Calculated properties

When the F-43m GaAs host with scandium incorporated at 1.56% of the gallium lattice positions (3.4×10²⁰ cm⁻³) (periodic dopants in the neutral charge state, lattice vectors of the r2SCAN-relaxed undoped host, spin-orbit effects omitted) is calculated with TASK on r2SCAN geometries (remark: not checked against measurements), the band centre of the second-lowest Sc d impurity band in the conduction band above the VBM is 2.77 eV, the bottom of the second-lowest scandium d level in the conduction band above the valence band edge is 2.72 eV, the E_top(second-lowest Sc d level, in CB) − E_VBM is 2.81 eV, the filling of the second-lowest Sc d level in the conduction band is 0.0 % and the Sc-projected weight of the second-lowest Sc d level within the conduction band is 42 %.